Computed values

DFT-PBEsol run on CsRbKIrBr6 [F-43m] finished: bulk modulus B = 18 GPa
HISS run on Ba3Mg3AsN2H3 [R3] finished: bulk modulus B = 45 GPa
DFT-PBEsol run on Rb2ThSnS4 [P2/m] finished: bulk modulus B = 40 GPa
DFT-PBEsol run on Sc2TiN [Immm] finished: bulk modulus B = 104 GPa